DFT results

At the PBE0-D3(BJ) on r²SCAN+rVV10 geometries level, amorphous SiO2 (densified) (over 5 cells of 120 atoms) (remark: the glass is a bond-switching model) shows a theoretical median Γ-point band gap including tail states of 8.20 eV.
At the r²SCAN+rVV10 level, vitreous Ta2O5 (over 5 cells of 105 atoms) (remark: a learned potential made the glass) shows a theoretical median Γ-point band gap including tail states of 3.70 eV.
According to PBE0-D3(BJ) on r²SCAN+rVV10 geometries, vitreous Si4O5N2 (over 5 cells of 110 atoms) (remark: a learned potential made the glass) has a theoretical median Γ-point band gap including tail states of 6.07 eV.